First-principles data

formula  case  functional  remark  result
clean W(110)  reaction MoOCl4 → MoOCl3* + Cl* at a full inhibitor layer of aniline (bound by aniline → C6H6N* + ½ H2; 2.7 per nm²), less one molecule per cell,, 1.48 nm² slab cell, gas phase at 10 Pa  transition-state theory on rev-vdW-DF2//r2SCAN+rVV10  not checked against measurements; from a constrained structure, not a true saddle; with estimated vibrations  common logarithm of the rate coefficient for the reverse process (per second) at 400 °C 9.5
bare TiN(100) slab  reaction [C4H7O]* + MoO2Cl2 → Cl* + [C4H7O]MoO2Cl* at a full inhibitor layer of butanal (bound by butanal → C4H7O* + ½ H2; 5.6 per nm²), 1.78 nm² slab cell, gas phase at 10 Pa  transition-state theory on rev-vdW-DF2//r2SCAN+rVV10  not checked against measurements; from a constrained structure, not a true saddle; the top may be a constrained point on the way into the layer; with estimated vibrations  common logarithm of the rate coefficient for the reverse process (per second) at 400 °C -0.2; log10 γ (γ = reaction probability per collision) at 400 °C -11.7
clean Ru(0001)  reaction Hf(NMe2)4 → C8H23HfN4* + H* (by C-H scission; Hf(NMe2)4 = tetrakis(dimethylamido)hafnium) at a full inhibitor layer of 1,3-diisopropylimidazol-2-ylidene (bound by IiPr → C9H15N2* + ½ H2; 1.9 per nm²), 1.57 nm² slab cell, gas phase at 10 Pa  transition-state theory on rev-vdW-DF2//r2SCAN+rVV10  not checked against measurements; a product has no bond to the surface, and might desorb; with estimated vibrations  common logarithm of the rate coefficient for the reverse process (per second) at 250 °C 6.6
hydroxylated monoclinic HfO2(-111), with 2.3 terminal OH and 2.3 bridging OH per nm²  reaction MoO2Cl2 → MoO2Cl* + Cl* at a full inhibitor layer of (dimethylamino)trimethylsilane (bound by SiMe3(NMe2) + H* → SiC3H9* + C2H7N; 3.1 per nm²), 1.31 nm² cell, gas at 10 Pa  transition-state theory on ωB97M-V//r2SCAN+rVV10  not checked against measurements; from a constrained structure, not a true saddle; in the adsorbed product the ligand only bridges to the surface; the top may be a constrained point on the way into the layer; the top of the way in, as none of the reaction's own was located; with estimated vibrations  common logarithm of the rate coefficient for the reverse process (per second) at 400 °C 3.2
clean Mo(110)  reaction Mo(MeCp)(CO)2(NO) → O* + C8H7MoNO2* (Mo(MeCp)(CO)2(NO) = dicarbonyl(methylcyclopentadienyl)(nitrosyl)molybdenum) at a full inhibitor layer of aniline (bound by aniline → C6H6N* + ½ H2; 2.6 per nm²), 1.54 nm² slab cell, gas phase at 10 Pa  transition-state theory on optB88-vdW//r2SCAN+rVV10  not checked against measurements; a spectator ligand has slipped on or left its metal; other bonds change too; the inhibitors move aside, over an unknown barrier; with estimated vibrations  common logarithm of the rate coefficient for the reverse process (per second) at 250 °C 1.4
clean Cu(111)  reaction HfCp(OMe)3 → Hf(C5H5)(OMe)2* + OMe* (HfCp(OMe)3 = (cyclopentadienyl)trimethoxohafnium) at a full inhibitor layer of butanethiol (bound by BuSH → C4H9S* + ½ H2; 6.1 per nm²), less one molecule per cell,, 1.48 nm² slab cell, gas phase at 10 Pa  transition-state theory on rev-vdW-DF2//r2SCAN+rVV10  not checked against measurements; a product has no bond to the surface, and might desorb; includes a rearrangement of the surface; the inhibitors move aside, over an unknown barrier; with estimated vibrations  common logarithm of the rate coefficient for the reverse process (per second) at 250 °C 1.4